Calculated properties

Crystal	Space group	System	Functional	Result
lithium aluminum selenide	Pna2_1	(010)-oriented surface, 8.3 Å thick film	optB88-vdW	conduction band minimum below the vacuum level 3.14 eV
Ca2PN3	Cmce	(001)-oriented surface, 16.8 Å thick film	hybrid DFT (HSE06)	ionisation energy 4.71 eV
Mg2AlGa3O8	Cm	-	DFT-PBEsol	E_form -2.40 eV atom⁻¹
rutile VO2	P42/mnm	W substituting for V, 25% W	HSEsol	total magnetization of the cell 5 μ_B; highest spin moment of any atom 1.794 μ_B